Calculated properties

formula & space group & system & lab value & method & remark & result \\
\hline
monoclinic CdMg$_2$CuO$_4$ & Pm, no. 6 & - & - & DFT (PBEsol) & - & average Cu-site bond length (4 nearest neighbors) 2.002 Å \\
willemite-II Si$_3$N$_4$ & - & - & Si3N4 (phase not stated): density 3.18 g/cm³ (whiskers) & DFT (PBE) & - & cell length a 6.508 Å; ρ 3.380 g/cm^3; average nearest-neighbor distance 1.761 Å; minimum pair distance r$_{min}$ around Si sites 1.761 Å \\
orthorhombic ordered Sn$_{0.5}$Ge$_{0.25}$Si$_{0.25}$O$_2$ & Pmmm, no. 47 & uniaxially strained by +0.8% along [100] & - & MACE-MPA-0 (machine-learned potential) & - & cell volume per atom 11 A^3/atom \\
tetragonal RbGaCuAs$_2$ & P$\bar{4}$m2, no. 115 & - & - & DFT-LDA & doubtful & density of states within about 0.2 eV of the Fermi energy 0.205 states/eV per atom \\